DFT results

1. MoCrO₅S [Pm], -0.5% biaxial strain in the (001) plane: PBE+D3(BJ) lowest zone-centre optic mode frequency (negative when imaginary) 38.46 1/cm
2. Ti₂ZrMoC₄ [C2/m], +2.25% biaxial strain in the (001) plane, other dimensions held: DFT (r2SCAN) calculated bandgap energy 0.0 eV
3. YLuScAlO6 [R3]: DFT (LDA) (remark: doubtful: it includes the strain energy of another functional's geometry) formation energy -3.7 eV atom⁻¹
4. NaBaIn₃P₄ [P4̄3m]: RPBE+D3 formation energy -0.3 eV atom⁻¹